formula; space group; theory; remark; lowest optical phonon at the zone centre (negative if imaginary) [cm⁻¹]
orthorhombic Cu₃PSb; Pmm2; PET-MAD-S 1.6 (machine-learned potential); doubtful: it relaxed to a cell whose proportions differ from the given one's by over 8%; 78.77
trigonal In₄Se₃S; P3m1; PET-MAD-S 1.6+D3(BJ) (machine-learned potential); -; 19.50